ordered Ge$_{0.5}$Si$_{3.5}$C (R3m, rhombohedral) / GFN1-xTB (tight binding) / cell volume per atom: 17.9 Å3/atom
CdTiTeO$_6$ (P312, trigonal) / PBEsol / electron effective mass: 0.43 m_e
BaPdZn$_2$Ga (Imm2, orthorhombic), at 2 gigapascals / LDA / DOS near E$_F$ (about ±0.2 eV): 0.499 states/eV per atom
SnNbS3Se (P3m1) / HSE06 / DOS near E$_F$ (about ±0.2 eV): 0.335 states/eV per atom
Pt2Cu5Ni (I4/mmm), -1% biaxial strain in the (100) plane / r2SCAN (remark: without LO-TO splitting) / ω$_{max}$(Γ): 266 cm^-1
GaIn2AlN4 (Cmmm) / WC (remark: doubtful: it includes the strain energy of another functional's geometry) / ΔE$_f$: -0.29 eV/atom
wolframite-type ScTaO$_4$, -1% strain applied along the [010] axis / LDA / calculated electronic band gap: 4.09 eV
KLiTl2O2 (Cm) / PBEsol / electron effective mass: 0.45 m_e
LiHfPtTl (F-43m, cubic) / r2SCAN / ΔE$_f$: -0.60 eV/atom
ZnIn$_2$SnO$_6$ (R3, rhombohedral), +1.2% strain applied along the [0001] axis / PBEsol (remark: doubtful) / ε(0): 14.6
Ba2SrCd2 (P-3m1) / PBEsol / ρ$_{0λ}$ within the basal plane: 22.31 10⁻¹⁶ Ω m² / ρλ figure of merit for c-axis transport: 16.80 10⁻¹⁶ Ω m² / Poisson's ratio (Voigt–Reuss–Hill average): 0.276 / polycrystalline longitudinal elastic wave velocity v$_l$: 2.455 km/s / polycrystalline shear wave velocity: 1.366 km/s / elastic Debye temperature θ$_D$: 132.3 K
Ge$_6$S$_2$Te$_3$Se (Cm, monoclinic) / PBEsol / ρ$_{calc}$: 5.702 g/cm^3 / mean NN distance: 2.631 Å / cell length a: 20.56 Å / b-axis length: 4.005 Å / c lattice constant: 7.205 Å / interaxial angle β in the conventional cell: 109.2 degrees
VPtGe (P21/m) / HSE06 / cell volume per atom: 14.3 Å3/atom
Al$_2$NP (Pmn2$_1$, orthorhombic), at 3 gigapascals / r2SCAN / cell length a: 3.396 Å / b-axis length: 6.141 Å / c lattice constant: 5.478 Å / ρ$_{calc}$: 2.877 g/cm^3 / mean NN distance: 2.003 Å / minimum distance from Al to its nearest neighbors: 1.900 Å
ordered Mg$_{0.25}$Hg$_{0.75}$Te (P-4m2, tetragonal) / PBEsol+D3(BJ) / cell volume per atom: 33.0 Å3/atom
InAl$_3$Ga$_3$P$_4$Sb$_3$ (Cm, monoclinic) / HSE06 / calculated electronic band gap: 0.94 eV